First-principles data

BaZn2Sb2 (space group Pnma), (010) surface, 9.0 Å film by DFT (LDA) (remark: doubtful: it includes the strain energy of another functional's geometry) => γ$_{surf}$ 0.7 J/m2
platinum nickel fluoride PtNiF$_{2}$ (space group R-3m, no. 166), (11-20) surface, slab thickness = 8.4 Å by hybrid DFT (HSE06) (remark: doubtful: it includes the strain energy of another functional's geometry) => γ$_{surf}$ 0.4 J/m2
LaInOSe$_{2}$ (space group P4/nmm, no. 129), (100) surface, slab thickness = 4.1 Å by DFT (r2SCAN) => γ$_{surf}$ 0.4 J/m2
zinc hafnium oxide Zn$_{2}$HfO$_{4}$ (space group Pbam, no. 55), (010) surface, slab thickness = 14.4 Å by DFT (LDA) (remark: doubtful: it includes the strain energy of another functional's geometry) => γ$_{surf}$ 0.6 J/m2
TiGeO$_{4}$ (space group C2/m, no. 12), (110) surface, slab thickness = 7.0 Å by DFT (r2SCAN) => γ$_{surf}$ 0.7 J/m2
Au-Ga compound AuGa (space group Pnma, no. 62), (110) surface, slab thickness = 6.2 Å by DFT-PBEsol => γ$_{surf}$ 0.9 J/m2
Pd2NiAu (space group R-3m), (11-20) surface, 4.1 Å film by AM05 (remark: doubtful: it includes the strain energy of another functional's geometry) => γ$_{surf}$ 1.9 J/m2
Ba-Sr-Ca compound Ba$_{2}$SrCa (space group P4mm, no. 99), (110) surface, slab thickness = 16.9 Å by HISS+SOC (remark: doubtful: it includes the strain energy of another functional's geometry) => γ$_{surf}$ 0.4 J/m2
2H-AgAlO$_{2}$, (10-10) surface, slab thickness = 10.0 Å by DFT-PBEsol => γ$_{surf}$ 1.0 J/m2
titanium germanide Ti$_{3}$Ge (space group Cmcm, no. 63), (010) surface, slab thickness = 9.1 Å by DFT (LDA) => γ$_{surf}$ 2.1 J/m2
Y3PSb2 (space group I4/mmm), (110) surface, 11.9 Å film by r2SCAN+SOC (remark: doubtful: it includes the strain energy of another functional's geometry) => γ$_{surf}$ 0.6 J/m2
Ba-Mg compound Ba$_{3}$Mg$_{2}$ (space group P4/mmm, no. 123), (101) surface, slab thickness = 12.6 Å by hybrid DFT (HSE06) (remark: doubtful: it includes the strain energy of another functional's geometry) => γ$_{surf}$ 0.5 J/m2